Computed values

We ran ωB97M(2)//PBE0-D3(BJ) on the gas-phase reaction Ni(dmap)2 → NiH(dmap) + CH3N(CH3)CH2C(CH3)O (dmap: 1-dimethylamino-2-propoxide) (remark: not checked against measurements; far from the other functionals; a ground state's spin is unsure) and found that its molar reaction enthalpy at 298 K is 287.5 kJ/mol. We ran PBE0-D3(BJ)//ωB97X-D3(BJ) on the gas-phase oxidative addition RhCp(CO) + HCl → RhHCpCl(CO) (remark: the same calculation in ωB97M-V missed its lab check on transition metals' reaction enthalpies) and found that its ΔH of reaction at 298 K is -156.8 kJ/mol. When the gas-phase reaction SiHCl3 → SiCl2 + HCl is calculated with rev-vdW-DF2//PBE0-D3(BJ) (remark: not checked against measurements), the molar reaction enthalpy at 298 K is 207.7 kJ/mol. When the gas-phase reaction MoO2Br2 + SiH(OSiH3)3 → MoH(O)(OSi(OSiH3)3)Br2 (second reactant: a molecular model of a hydride; surface modeled: silica) is calculated with PW6B95-D3(BJ)//ωB97X-D3(BJ) (remark: not checked against measurements), the ΔH of reaction at 298 K is -97.3 kJ/mol. When the protonolysis reaction NiCl2(g) + N2H4(g) → Ni(NH2NH)Cl(g) + HCl(g) is calculated with PW6B95-D3(BJ)//ωB97X-D3(BJ) (remark: the same calculation in ωB97M-V missed its lab check on transition metals' reaction enthalpies; a ground state's spin is unsure), the ΔH of reaction at 298 K is 48.5 kJ/mol. When the gas-phase reaction SnH3(NEt2) → SnH4 + EtN=CHMe is calculated with ωB97M(2)//PBE0-D3(BJ) (remark: not checked against measurements), the enthalpy change of the reaction at 298 K is 59.2 kJ/mol. We ran ωB97M-V//ωB97X-D3(BJ) on the gas-phase protolysis Ir(C2H4)2Cp + HI → Ir(C2H4)2I + CpH (remark: this method missed its lab check on transition metals' reaction enthalpies) and found that its ΔH of reaction at 298 K is 102.3 kJ/mol, its Gibbs free energy of reaction at 100 °C and 1 bar is 87.4 kJ/mol, its Gibbs free energy of reaction at 200 °C and 1 bar is 83.7 kJ/mol, its Gibbs free energy of reaction at 300 °C and 1 bar is 80.3 kJ/mol and its Gibbs free energy of reaction at 400 °C and 1 bar is 77.0 kJ/mol. When the gas-phase reaction cyclo[C(CH3)(SiH3)CHCHCHCH] → cyclo[C(CH2)CHCHCHCH] + SiH4 is calculated with PBE0-D3(BJ) (remark: not checked against measurements), the molar reaction enthalpy at 298 K is 124.2 kJ/mol and the ΔrS(298 K, 1 bar) is 142 J/(mol K). When the gas-phase addition Ta((CH3)3CN)(N(CH3)2)3 + HI → Ta((CH3)3CNH)(N(CH3)2)3I is calculated with r2SCAN-D4//ωB97X-D3(BJ) (remark: not checked against measurements), the ΔH of reaction at 298 K is -145.2 kJ/mol. When the gas-phase reaction RhCp(CO)2 → RhCp(CO) + CO is calculated with PBE0-D3(BJ) (remark: not checked against measurements; a ground state's spin is unsure), the molar reaction enthalpy at 298 K is 239.1 kJ/mol and the ΔrS(298 K, 1 bar) is 155 J/(mol K). We ran ωB97M-V//ωB97X-D3(BJ) on H + WCl5 → HCl + WCl4 (abstraction, gas phase) (remark: this method missed its lab check on transition metals' reaction enthalpies; strong spin-orbit coupling is left out) and found that its ΔH of reaction at 298 K is -185.1 kJ/mol, its Gibbs free energy of reaction at 100 °C and 1 bar is -201.9 kJ/mol, its Gibbs free energy of reaction at 200 °C and 1 bar is -205.6 kJ/mol, its Gibbs free energy of reaction at 300 °C and 1 bar is -209.0 kJ/mol and its Gibbs free energy of reaction at 400 °C and 1 bar is -212.0 kJ/mol. When the gas-phase reaction SiI3OCH(CH3)2 → SiI2OCH(CH3)2 + I is calculated with r2SCAN-D4//PBE0-D3(BJ) (remark: not checked against measurements), the molar reaction enthalpy at 298 K is 274.7 kJ/mol. When the gas-phase oxidative addition WCp2 + Si2H6 → W(SiH3)2Cp2 is calculated with ωB97M-V//ωB97X-D3(BJ) (remark: this method missed its lab check on transition metals' reaction enthalpies; strong spin-orbit coupling is left out), the ΔH of reaction at 298 K is -224.9 kJ/mol, the Gibbs free energy of reaction at 100 °C and 1 bar is -151.5 kJ/mol, the Gibbs free energy of reaction at 200 °C and 1 bar is -132.0 kJ/mol, the Gibbs free energy of reaction at 300 °C and 1 bar is -112.8 kJ/mol and the Gibbs free energy of reaction at 400 °C and 1 bar is -93.6 kJ/mol. When the gas-phase reaction Al(N(CH3)2)F2 → Al(CH3N)F2 + CH3 is calculated with optB88-vdW//PBE0-D3(BJ) (remark: not checked against measurements), the molar reaction enthalpy at 298 K is 359.3 kJ/mol. When H + TiCl4 → HCl + TiCl3 (abstraction, gas phase) is calculated with ωB97M-V//ωB97X-D3(BJ) (remark: this method missed its lab check on transition metals' reaction enthalpies), the ΔH of reaction at 298 K is -85.4 kJ/mol, the Gibbs free energy of reaction at 100 °C and 1 bar is -105.9 kJ/mol, the Gibbs free energy of reaction at 200 °C and 1 bar is -110.8 kJ/mol, the Gibbs free energy of reaction at 300 °C and 1 bar is -115.4 kJ/mol and the Gibbs free energy of reaction at 400 °C and 1 bar is -119.7 kJ/mol. We ran CCSD(T)//PBE0-D3(BJ) on the gas-phase reaction GaEt3 → GaHEt2 + C2H4 (remark: not checked against measurements) and found that its enthalpy change of the reaction at 298 K is 109.8 kJ/mol. We ran r2SCAN-D4//PBE0-D3(BJ) on the gas-phase reaction AsH2(tBu) + H2O → AsH(tBu)(OH) + H2 (remark: not checked against measurements) and found that its enthalpy change of the reaction at 298 K is 21.3 kJ/mol. When the gas-phase reaction BCl2(OtBu) → BCl2(OH) + Me2C=CH2 is calculated with PBE0-D3(BJ) (remark: not checked against measurements), the enthalpy change of the reaction at 298 K is 63.9 kJ/mol and the entropy change of the reaction at 298 K and 1 bar is 182 J/(mol K). We ran CCSD(T)//PBE0-D3(BJ) on the gas-phase reaction P(nPr)3 → PH(nPr)2 + propene (remark: not checked against measurements) and found that its enthalpy change of the reaction at 298 K is 101.0 kJ/mol. When the gas-phase reaction Al(CH3CH(CH2)CH3)Br2 → Al(CH3CH(CH2)CH3)Br + Br is calculated with CCSD(T)//PBE0-D3(BJ) (remark: not checked against measurements), the molar reaction enthalpy at 298 K is 425.4 kJ/mol. When the gas-phase reaction Al(N(CH3)2)3 → Al(N(CH3)2)2 + N(CH3)2 is calculated with RPBE//PBE0-D3(BJ) (remark: not checked against measurements), the molar reaction enthalpy at 298 K is 311.3 kJ/mol. We ran ωB97M(2)//PBE0-D3(BJ) on the gas-phase reaction V(NHMe)4 → VH(NHMe)3 + HN=CH2 (remark: not checked against measurements) and found that its enthalpy change of the reaction at 298 K is 204.5 kJ/mol. When the gas-phase reaction YBr3 + NH3 → YBr2(NH2) + HBr is calculated with r2SCAN-D4//PBE0-D3(BJ) (remark: not checked against measurements), the enthalpy change of the reaction at 298 K is 111.2 kJ/mol. We ran optB88-vdW//PBE0-D3(BJ) on the gas-phase reaction Al(CH3)2Cl → Al(CH3)Cl + CH3 (remark: not checked against measurements) and found that its molar reaction enthalpy at 298 K is 324.6 kJ/mol.